DFT results

DFT-PBE predicts that orthorhombic Er2V2Cr2Ga5 (Ibam, orthorhombic) has a mean atomic volume of 17 Å3/atom.
vdW-DF-cx predicts that cubic KSrHfBiO6 (F-43m, cubic) has a mean atomic volume of 14 Å3/atom.